Relaxed structures from a DFT study of interstitial He at the Si core of the Frank partial of vacancy type in SiC (P63mc)

They can include metastable forms and reference structures, such as a clean host or a free molecule. Learned potentials proposed many of the starting structures, and made any amorphous part.

The defect in the dipole's cell (C360HeSi360, charge +1, net moment 1 μB), relaxed in r2SCAN:
721
Lattice="15.9459 -19.0004 0.0069 16.0182 19.0004 0.1043 0 0 12.3107" pbc="T T T"
Si 21.264 -10.884 0.048
C 15.93 -9.078 0.034
Si 14.172 -8.369 0.027
C 14.186 -6.492 0.049
C 21.248 -8.996 0.055
Si 19.466 -8.44 0.05
Si 24.794 -8.037 0.07
C 19.467 -6.555 0.068
C 24.794 -6.162 0.072
Si 15.971 -5.933 0.064
Si 21.218 -5.879 0.076
C 16.016 -4.063 0.093
C 21.22 -4.019 0.093
C 10.702 -3.709 0.065
Si 17.777 -3.443 0.096
Si 22.948 -3.351 0.107
Si 12.54 -3.337 0.095
C 17.853 -1.569 0.122
Si 16.115 -0.937 0.137
Si 21.278 -0.939 0.131
C 21.224 0.898 0.119
Si 19.501 1.548 0.126
C 8.987 2.866 0.119
C 24.694 3.118 0.099
C 14.287 3.411 0.148
C 19.484 3.418 0.114
Si 10.731 3.748 0.148
Si 21.245 3.977 0.1
Si 16.024 4.057 0.132
C 10.687 5.607 0.113
Si 7.12 5.748 0.069
C 21.274 5.84 0.088
C 16.006 5.931 0.111
Si 12.455 6.377 0.113
Si 17.766 6.57 0.102
C 7.126 7.656 0.069
C 12.465 8.257 0.096
C 17.766 8.463 0.088
Si 10.657 8.685 0.089
Si 15.989 9.077 0.09
C 10.659 10.57 0.074
C 12.683 -1.512 0.171
C 23.037 -1.491 0.151
Si 10.974 -0.869 0.225
C 16.112 0.929 0.16
Si 14.378 1.551 0.187
C 11.038 0.919 0.283
Si 24.315 1.341 0.284
Si 9.219 1.025 0.394
Si 6.36 0.23 1.229
C 7.994 -3.32 1.411
Si 4.46 -2.307 1.43
C 4.498 -0.357 1.358
C 16.795 -16.752 1.49
C 18.622 -14.2 1.529
C 13.237 -14.04 1.52
Si 15.037 -13.486 1.529
C 9.731 -11.102 1.529
Si 13.284 -10.824 1.546
C 7.942 -8.389 1.509
Si 11.508 -8.149 1.544
C 6.161 -5.676 1.484
Si 7.966 -5.225 1.469
C 2.63 -2.903 1.462
Si 0.819 0.326 1.454
C 6.352 2.286 1.485
Si 2.678 2.881 1.482
Si 20.411 -13.517 1.554
C 15.041 -11.572 1.551
C 20.401 -11.588 1.579
Si 18.607 -10.997 1.568
C 18.593 -9.099 1.584
C 13.26 -8.934 1.559
C 23.922 -8.745 1.608
Si 16.824 -8.46 1.579
Si 22.113 -8.31 1.601
C 16.833 -6.572 1.601
C 22.11 -6.443 1.612
C 11.512 -6.268 1.559
Si 18.597 -5.943 1.61
Si 13.33 -5.834 1.59
Si 23.86 -5.726 1.619
C 18.627 -4.07 1.632
C 13.387 -3.985 1.63
C 23.838 -3.912 1.625
Si 15.17 -3.42 1.637
Si 20.372 -3.413 1.637
Si 9.812 -3.011 1.607
Si 25.48 -2.982 1.619
C 29.115 -2.935 1.601
Si 24.197 -1.125 1.606
C 30.924 -0.308 1.588
C 25.324 0.411 1.552
Si 27.225 0.535 1.592
Si 22.176 1.517 1.605
C 27.38 2.515 1.608
Si 29.202 3.032 1.613
Si 8.039 3.31 1.633
C 22.087 3.368 1.642
Si 23.868 3.821 1.631
C 8.03 5.22 1.62
C 23.931 5.657 1.628
C 18.639 5.929 1.641
Si 25.752 6.004 1.625
Si 9.777 6.099 1.645
Si 15.122 6.537 1.648
Si 20.414 6.501 1.632
C 9.796 7.984 1.63
Si 7.981 8.375 1.61
C 15.12 8.425 1.631
C 20.417 8.385 1.621
Si 23.991 8.722 1.621
Si 13.326 8.943 1.632
Si 18.653 9.074 1.623
C 13.315 10.846 1.617
C 18.64 10.974 1.611
Si 11.506 11.303 1.611
Si 22.199 11.414 1.608
Si 16.857 11.631 1.612
C 11.489 13.226 1.602
C 16.84 13.555 1.599
Si 13.217 14.081 1.603
Si 18.639 14.171 1.589
Si 14.984 16.747 1.585
C 15.264 -1.556 1.676
C 20.447 -1.552 1.67
Si 13.539 -0.916 1.707
Si 18.701 -0.94 1.668
C 13.56 0.926 1.737
C 18.694 0.926 1.681
Si 16.952 1.562 1.692
C 11.675 3.323 1.698
C 16.892 3.438 1.67
Si 13.405 3.991 1.684
Si 18.638 4.053 1.657
C 13.368 5.843 1.655
C 9.943 -1.179 1.793
Si 11.822 1.508 1.796
C 8.76 -0.069 2.044
C 7.281 -0.562 2.615
Si 7.179 -2.512 2.906
Si 3.577 0.306 2.932
C 14.054 -16.692 3.036
Si 15.887 -16.095 3.036
Si 8.842 -7.849 3.048
C 8.827 -5.952 3.025
Si 5.311 -4.949 3.016
C 5.344 -3.005 2.978
C 1.729 -0.325 2.979
C 3.593 2.237 3.012
Si 5.411 2.909 3.033
C 15.918 -14.173 3.061
Si 17.719 -13.555 3.072
Si 12.384 -13.297 3.064
C 17.717 -11.638 3.1
C 12.382 -11.387 3.081
Si 15.942 -10.969 3.095
Si 21.264 -10.886 3.126
Si 10.635 -10.569 3.071
C 15.93 -9.076 3.112
C 21.248 -8.999 3.134
C 10.596 -8.68 3.078
Si 14.173 -8.368 3.105
Si 19.468 -8.437 3.128
C 14.187 -6.491 3.127
C 19.473 -6.55 3.146
Si 15.972 -5.933 3.142
Si 10.654 -5.573 3.098
C 10.701 -3.709 3.142
Si 28.163 -2.338 3.14
C 28.102 -0.27 3.116
Si 29.985 0.357 3.126
Si 24.595 1.23 3.116
C 24.7 3.076 3.145
C 5.386 4.872 3.085
Si 7.119 5.748 3.147
C 7.126 7.655 3.146
C 21.3 10.846 3.148
Si 19.536 11.585 3.147
C 14.145 13.495 3.144
C 19.526 13.506 3.131
Si 15.929 14.184 3.137
C 15.906 16.116 3.123
Si 17.734 16.748 3.105
Si 24.797 -8.045 3.152
C 24.799 -6.175 3.155
Si 21.228 -5.871 3.152
Si 26.516 -5.267 3.154
C 16.017 -4.063 3.171
C 21.243 -4.004 3.166
Si 17.777 -3.441 3.174
Si 12.539 -3.337 3.173
Si 22.984 -3.329 3.159
C 26.489 -3.33 3.152
C 17.85 -1.567 3.201
C 12.68 -1.512 3.248
C 23.154 -1.427 3.159
Si 16.115 -0.937 3.215
Si 21.356 -0.914 3.184
C 16.12 0.929 3.233
C 21.339 0.921 3.208
Si 19.567 1.55 3.209
C 8.987 2.866 3.196
Si 26.553 3.326 3.154
C 14.289 3.411 3.224
C 19.493 3.419 3.196
Si 10.731 3.748 3.226
Si 21.247 3.982 3.187
Si 16.027 4.057 3.208
C 26.602 5.243 3.16
C 10.687 5.607 3.191
C 21.276 5.846 3.174
C 16.007 5.93 3.187
Si 23.069 6.337 3.163
Si 12.456 6.376 3.191
Si 17.767 6.57 3.178
C 23.074 8.208 3.16
C 12.467 8.255 3.174
C 17.766 8.462 3.164
Si 10.659 8.682 3.167
Si 21.317 8.956 3.158
Si 15.989 9.077 3.167
C 10.662 10.566 3.152
C 15.972 10.982 3.154
Si 14.172 11.551 3.154
Si 10.972 -0.869 3.302
Si 14.383 1.551 3.262
C 11.037 0.919 3.36
Si 9.218 1.025 3.471
Si 6.36 0.23 4.306
C 4.497 -0.358 4.435
Si 7.966 -5.225 4.547
C 7.994 -3.32 4.489
C 2.629 -2.903 4.539
Si 4.46 -2.307 4.507
Si 0.803 0.325 4.529
C 16.791 -16.753 4.567
C 18.621 -14.201 4.607
C 13.238 -14.037 4.597
Si 15.037 -13.485 4.604
Si 20.41 -13.518 4.631
C 15.041 -11.571 4.628
C 9.729 -11.099 4.607
Si 18.607 -10.997 4.645
Si 13.285 -10.823 4.623
C 13.26 -8.933 4.637
C 7.942 -8.386 4.588
Si 11.508 -8.148 4.623
C 11.511 -6.268 4.637
C 6.161 -5.676 4.562
C 25.358 0.42 4.623
C 6.352 2.285 4.562
Si 2.674 2.879 4.559
C 20.401 -11.589 4.657
C 18.593 -9.098 4.661
C 23.922 -8.749 4.687
Si 16.825 -8.458 4.657
Si 22.114 -8.309 4.677
C 16.836 -6.57 4.678
C 22.112 -6.441 4.688
Si 18.601 -5.939 4.686
Si 13.33 -5.834 4.668
Si 23.86 -5.718 4.691
C 18.636 -4.065 4.706
C 13.386 -3.985 4.708
C 23.839 -3.898 4.695
Si 15.168 -3.42 4.714
Si 20.385 -3.404 4.705
Si 9.812 -3.012 4.685
Si 25.489 -2.979 4.695
C 29.111 -2.932 4.681
C 20.482 -1.54 4.719
Si 24.227 -1.106 4.681
Si 18.721 -0.939 4.731
C 30.907 -0.306 4.658
Si 27.243 0.521 4.658
C 18.71 0.927 4.747
C 27.381 2.521 4.682
Si 29.2 3.032 4.683
Si 8.039 3.31 4.71
C 16.891 3.438 4.746
C 22.095 3.352 4.73
Si 23.874 3.799 4.691
Si 18.636 4.053 4.733
C 8.03 5.22 4.697
C 23.933 5.645 4.69
C 13.369 5.843 4.732
C 18.638 5.93 4.718
Si 25.751 6.007 4.7
Si 9.777 6.099 4.723
Si 15.122 6.537 4.724
Si 20.41 6.509 4.708
C 9.797 7.984 4.708
Si 7.981 8.373 4.688
C 15.121 8.424 4.709
C 20.414 8.391 4.698
Si 23.991 8.728 4.698
Si 13.327 8.942 4.709
Si 18.652 9.076 4.701
C 13.316 10.844 4.695
C 18.639 10.976 4.689
Si 11.508 11.3 4.692
Si 22.198 11.415 4.686
Si 16.856 11.632 4.69
C 11.492 13.219 4.687
C 16.839 13.555 4.677
Si 13.215 14.086 4.682
Si 18.638 14.171 4.667
Si 14.977 16.753 4.662
C 15.26 -1.556 4.751
Si 13.536 -0.916 4.783
C 13.559 0.926 4.81
Si 22.213 1.499 4.818
Si 16.961 1.562 4.76
C 11.675 3.323 4.775
Si 13.406 3.991 4.76
C 9.943 -1.179 4.871
Si 11.822 1.508 4.872
C 8.759 -0.069 5.122
C 7.281 -0.562 5.693
Si 7.179 -2.512 5.984
Si 3.577 0.306 6.008
Si 24.495 1.262 6.049
C 14.052 -16.69 6.113
Si 15.886 -16.094 6.111
C 15.918 -14.172 6.139
Si 17.718 -13.554 6.149
Si 12.384 -13.295 6.138
Si 10.635 -10.569 6.149
Si 8.842 -7.85 6.127
C 8.827 -5.952 6.104
Si 5.311 -4.949 6.094
C 5.345 -3.005 6.056
C 1.73 -0.325 6.053
C 3.593 2.237 6.088
Si 5.411 2.909 6.111
C 17.716 -11.638 6.177
C 12.383 -11.386 6.158
Si 15.942 -10.969 6.171
Si 21.264 -10.886 6.204
C 15.93 -9.076 6.189
C 21.248 -8.998 6.211
C 10.596 -8.68 6.156
Si 14.172 -8.368 6.183
Si 19.468 -8.437 6.205
Si 24.796 -8.043 6.228
C 14.187 -6.491 6.204
C 19.472 -6.55 6.223
C 24.798 -6.173 6.229
Si 15.972 -5.932 6.219
Si 21.227 -5.871 6.227
Si 10.654 -5.573 6.176
Si 26.515 -5.264 6.233
C 16.017 -4.062 6.246
C 21.241 -4.004 6.239
C 10.701 -3.709 6.22
Si 17.779 -3.441 6.246
Si 22.979 -3.326 6.229
C 26.488 -3.329 6.235
Si 28.159 -2.336 6.22
C 23.137 -1.424 6.217
C 28.088 -0.266 6.209
Si 29.981 0.359 6.199
C 24.701 3.093 6.215
Si 26.545 3.331 6.217
C 5.386 4.872 6.163
C 26.603 5.247 6.235
Si 7.12 5.748 6.224
C 21.271 5.853 6.246
Si 23.068 6.335 6.23
C 7.126 7.655 6.225
C 23.074 8.206 6.234
C 17.766 8.463 6.242
Si 10.659 8.684 6.246
Si 21.317 8.956 6.236
Si 15.989 9.078 6.245
C 10.662 10.568 6.233
C 21.3 10.846 6.227
C 15.971 10.982 6.232
Si 14.172 11.552 6.231
Si 19.536 11.585 6.225
C 14.144 13.496 6.222
C 19.526 13.506 6.208
Si 15.929 14.185 6.214
C 15.906 16.117 6.2
Si 17.734 16.749 6.181
Si 12.539 -3.337 6.25
C 17.853 -1.567 6.263
C 12.681 -1.512 6.325
Si 16.116 -0.936 6.284
Si 21.337 -0.917 6.264
C 16.117 0.929 6.3
C 21.268 0.915 6.326
Si 14.381 1.551 6.334
Si 19.528 1.55 6.299
C 8.987 2.866 6.274
C 14.288 3.411 6.301
C 19.483 3.421 6.273
Si 10.731 3.748 6.303
Si 21.236 3.993 6.258
Si 16.026 4.057 6.284
C 10.687 5.607 6.269
C 16.007 5.931 6.265
Si 12.456 6.377 6.268
Si 17.767 6.57 6.256
C 12.466 8.256 6.252
Si 10.972 -0.869 6.38
C 11.037 0.919 6.436
Si 9.219 1.025 6.549
Si 6.36 0.23 7.383
C 4.498 -0.357 7.512
C 16.795 -16.751 7.643
C 6.161 -5.676 7.64
Si 7.966 -5.225 7.625
C 7.994 -3.32 7.567
C 2.63 -2.903 7.616
Si 4.46 -2.307 7.585
Si 0.817 0.327 7.602
C 6.352 2.286 7.639
Si 2.677 2.881 7.636
C 18.622 -14.199 7.684
C 13.236 -14.039 7.674
Si 15.037 -13.485 7.68
Si 20.411 -13.517 7.709
C 15.04 -11.572 7.705
C 20.401 -11.588 7.735
C 9.73 -11.103 7.686
Si 18.607 -10.997 7.722
Si 13.284 -10.824 7.7
C 18.593 -9.099 7.738
C 13.26 -8.934 7.716
Si 16.824 -8.46 7.734
C 7.941 -8.39 7.666
Si 11.508 -8.149 7.701
C 11.512 -6.268 7.715
Si 13.331 -5.834 7.745
Si 24.179 -1.113 7.744
C 30.923 -0.306 7.725
C 25.236 0.461 7.677
Si 27.189 0.562 7.711
Si 23.861 3.817 7.747
Si 18.639 14.171 7.744
Si 14.983 16.75 7.739
C 23.922 -8.744 7.766
Si 22.113 -8.309 7.754
C 16.833 -6.572 7.755
C 22.11 -6.441 7.765
Si 18.597 -5.943 7.763
Si 23.859 -5.721 7.764
C 18.627 -4.071 7.781
C 13.388 -3.985 7.785
C 23.835 -3.905 7.765
Si 15.17 -3.42 7.79
Si 20.372 -3.417 7.777
Si 9.812 -3.011 7.763
Si 25.474 -2.969 7.767
C 29.112 -2.931 7.759
C 15.264 -1.555 7.825
C 20.447 -1.558 7.781
Si 18.697 -0.941 7.802
C 18.665 0.925 7.825
Si 16.935 1.562 7.838
C 27.372 2.524 7.752
Si 29.198 3.034 7.752
Si 8.04 3.31 7.788
C 16.886 3.439 7.824
C 22.072 3.378 7.799
Si 13.405 3.991 7.837
Si 18.631 4.056 7.812
C 8.03 5.221 7.775
C 23.927 5.654 7.761
C 13.368 5.843 7.81
C 18.637 5.931 7.797
Si 25.75 6.002 7.775
Si 9.777 6.1 7.8
Si 15.121 6.538 7.802
Si 20.411 6.505 7.788
C 9.796 7.985 7.786
Si 7.981 8.376 7.766
C 15.119 8.425 7.787
C 20.416 8.388 7.778
Si 23.99 8.721 7.776
Si 13.325 8.944 7.787
Si 18.652 9.075 7.779
C 13.313 10.848 7.773
C 18.639 10.975 7.767
Si 11.504 11.307 7.774
Si 22.199 11.414 7.764
Si 16.857 11.631 7.767
C 11.486 13.234 7.774
C 16.84 13.555 7.754
Si 13.216 14.085 7.76
C 9.944 -1.179 7.949
Si 13.539 -0.915 7.86
C 13.56 0.927 7.886
Si 11.822 1.508 7.948
Si 22.102 1.531 7.899
C 11.675 3.323 7.852
C 8.76 -0.069 8.199
C 7.282 -0.562 8.77
Si 24.26 1.344 9.029
C 5.345 -3.005 9.133
Si 7.18 -2.512 9.062
C 1.734 -0.324 9.13
Si 3.581 0.307 9.085
C 14.062 -16.681 9.187
Si 15.9 -16.086 9.187
C 15.92 -14.169 9.216
Si 17.722 -13.552 9.227
Si 12.378 -13.3 9.213
C 12.38 -11.391 9.236
Si 15.942 -10.971 9.248
Si 10.633 -10.572 9.228
C 10.596 -8.683 9.234
Si 8.842 -7.851 9.204
C 8.827 -5.953 9.181
Si 5.311 -4.949 9.172
C 3.595 2.238 9.166
Si 5.412 2.91 9.188
C 5.386 4.872 9.24
C 17.717 -11.637 9.255
Si 21.264 -10.884 9.282
C 15.93 -9.078 9.267
C 21.248 -8.996 9.29
Si 14.172 -8.369 9.26
Si 19.466 -8.439 9.283
Si 24.793 -8.034 9.309
C 19.468 -6.554 9.301
C 14.186 -6.492 9.282
C 24.792 -6.157 9.312
Si 15.971 -5.933 9.296
Si 21.22 -5.877 9.305
Si 10.655 -5.573 9.253
Si 26.503 -5.24 9.32
C 16.016 -4.063 9.325
C 21.225 -4.017 9.315
C 10.702 -3.709 9.298
Si 17.777 -3.443 9.325
Si 12.541 -3.337 9.328
Si 22.957 -3.346 9.292
C 26.461 -3.276 9.332
Si 28.173 -2.353 9.3
C 17.851 -1.57 9.345
C 23.063 -1.483 9.259
Si 21.286 -0.942 9.318
C 28.13 -0.24 9.262
Si 30.047 0.377 9.259
C 24.684 3.109 9.273
Si 26.521 3.313 9.273
Si 21.238 3.985 9.344
C 26.6 5.23 9.317
C 10.687 5.608 9.346
Si 7.12 5.748 9.302
C 21.272 5.844 9.333
C 16.006 5.932 9.343
Si 23.069 6.324 9.314
Si 12.455 6.377 9.346
Si 17.765 6.571 9.334
C 7.126 7.656 9.302
C 23.074 8.198 9.315
C 12.465 8.258 9.329
C 17.765 8.463 9.32
Si 10.657 8.685 9.323
Si 21.318 8.954 9.315
Si 15.988 9.078 9.322
C 10.658 10.571 9.31
C 21.301 10.844 9.304
C 15.972 10.982 9.309
Si 14.173 11.551 9.308
Si 19.536 11.584 9.303
C 14.148 13.495 9.298
C 19.527 13.505 9.286
Si 15.931 14.184 9.291
C 15.909 16.117 9.277
Si 17.738 16.749 9.258
C 12.683 -1.511 9.403
Si 16.113 -0.936 9.365
C 16.105 0.929 9.383
C 21.19 0.894 9.376
Si 19.479 1.548 9.371
Si 14.374 1.551 9.415
C 8.988 2.866 9.352
C 14.285 3.411 9.38
C 19.479 3.42 9.353
Si 10.731 3.748 9.381
Si 16.022 4.058 9.363
Si 10.974 -0.869 9.457
He 25.882 -0.752 9.545
C 11.039 0.919 9.515
Si 9.22 1.025 9.627
Si 6.361 0.23 10.461
C 7.994 -3.32 10.644
C 4.499 -0.357 10.59
C 16.797 -16.75 10.721
C 7.941 -8.391 10.743
C 6.161 -5.677 10.717
Si 7.966 -5.226 10.702
C 2.631 -2.902 10.694
Si 4.461 -2.306 10.663
Si 0.825 0.328 10.682
C 6.353 2.286 10.717
Si 2.68 2.882 10.714
C 18.623 -14.199 10.762
C 13.23 -14.043 10.752
Si 15.04 -13.487 10.759
Si 20.412 -13.516 10.787
C 15.038 -11.575 10.783
C 20.401 -11.588 10.812
C 9.727 -11.11 10.763
Si 18.607 -10.997 10.8
Si 13.283 -10.825 10.778
C 18.592 -9.1 10.816
C 13.26 -8.935 10.792
C 23.921 -8.744 10.842
Si 16.823 -8.46 10.812
Si 22.115 -8.303 10.833
Si 11.508 -8.149 10.778
C 16.832 -6.573 10.833
C 22.112 -6.431 10.845
C 11.512 -6.268 10.792
Si 18.596 -5.944 10.841
Si 13.331 -5.834 10.823
Si 23.86 -5.692 10.849
Si 9.813 -3.011 10.84
C 29.12 -2.935 10.835
C 30.928 -0.301 10.809
Si 27.637 0.616 10.828
C 23.911 0.757 10.833
C 27.347 2.489 10.838
Si 29.231 3.043 10.837
Si 23.874 3.777 10.846
Si 7.98 8.376 10.843
C 13.314 10.847 10.85
C 18.639 10.975 10.844
Si 11.505 11.306 10.846
Si 22.199 11.413 10.841
Si 16.857 11.631 10.845
C 11.49 13.23 10.84
C 16.841 13.555 10.832
Si 13.22 14.079 10.836
Si 18.64 14.171 10.822
Si 14.99 16.749 10.816
C 18.625 -4.072 10.862
C 13.388 -3.985 10.863
C 23.826 -3.857 10.856
Si 15.17 -3.42 10.869
Si 20.372 -3.421 10.862
Si 25.443 -2.875 10.876
C 15.265 -1.555 10.907
C 20.452 -1.56 10.878
Si 23.892 -1.074 10.878
Si 13.539 -0.915 10.939
Si 18.696 -0.944 10.888
C 18.652 0.922 10.909
Si 22.08 1.441 10.887
Si 16.927 1.561 10.921
Si 8.04 3.31 10.866
C 11.675 3.323 10.931
C 22.096 3.304 10.873
C 16.883 3.439 10.903
Si 13.405 3.992 10.916
Si 18.628 4.056 10.89
C 8.03 5.221 10.853
C 23.926 5.627 10.851
C 13.368 5.844 10.888
C 18.635 5.931 10.875
Si 25.747 5.992 10.856
Si 9.777 6.1 10.878
Si 15.121 6.538 10.881
Si 20.409 6.507 10.866
C 9.795 7.985 10.863
C 15.119 8.425 10.865
C 20.415 8.389 10.855
Si 23.99 8.72 10.854
Si 13.325 8.944 10.865
Si 18.652 9.076 10.857
C 9.945 -1.179 11.026
C 13.56 0.927 10.969
Si 11.822 1.508 11.029
C 8.761 -0.069 11.277
C 7.282 -0.562 11.848
Si 7.18 -2.512 12.139
Si 5.311 -4.949 12.249
C 5.345 -3.004 12.211
C 1.734 -0.324 12.211
Si 3.581 0.307 12.165
C 3.595 2.238 12.244
C 14.061 -16.686 12.269
Si 15.901 -16.088 12.269
C 15.919 -14.17 12.294
Si 17.721 -13.552 12.305
Si 12.38 -13.298 12.3
C 17.716 -11.637 12.332
C 12.381 -11.39 12.313
Si 15.942 -10.971 12.328
Si 10.634 -10.572 12.303
C 10.596 -8.682 12.31
Si 8.842 -7.851 12.281
C 8.827 -5.953 12.258
Si 10.655 -5.573 12.331
Si 5.412 2.91 12.266
C 5.386 4.872 12.318
Si 17.738 16.749 12.337
Si 26.51 -5.254 12.381
C 26.477 -3.303 12.38
Si 28.172 -2.363 12.372
C 28.118 -0.271 12.37
Si 30.056 0.371 12.367
Si 26.531 3.318 12.409
C 26.604 5.234 12.391
Si 23.07 6.324 12.392
C 23.074 8.198 12.392
Si 21.318 8.954 12.392
C 21.301 10.844 12.382
C 15.972 10.982 12.387
Si 14.173 11.55 12.387
Si 19.536 11.584 12.38
C 14.148 13.494 12.376
C 19.527 13.505 12.364
Si 15.931 14.183 12.369
C 15.91 16.117 12.355
